DFT results

formula, space group, system, theory, remark, result
amorphous Ga₂O₃, -, "Ga atom (bonded to 5 O; 3.96 Å from the defect) at interstitial H (charge -1; as a hydroxyl; nearest metals Ga at 2.3 Å, Ga at 2.3 Å, Ga at 2.4 Å, Ga at 2.5 Å and Ga at 2.9 Å)", r²SCAN, "not checked against measurements; a learned potential made the glass; metals trap two of the electrons; includes a lasting rearrangement of the glass; without the cell's charged background, about 0.2 eV higher per unit of positive charge; with the core hole its sign may differ", "Ga 1s binding energy shift without final-state effects, relative to the Ga average in the defect-free film 0.23 eV; ΔE_B(Ga 1s, initial state) with respect to the same site in the defect-free cell 0.05 eV"
ordered Ga₀.₅Al₀.₅Sb, P4̄m2, "H-on-Sb substitution (H_{Sb}), atomically ordered alloy", DD-RSH-CAM, "spin-orbit coupling matters here, and is left out; a charge may not be stable", charge-state transition level (0/-) referenced to the VBM 0.64 eV; charge-state transition level (0/-) under the CBM 0.52 eV; charge-state transition level (-/2-) referenced to the VBM 0.74 eV; charge-state transition level (-/2-) under the CBM 0.42 eV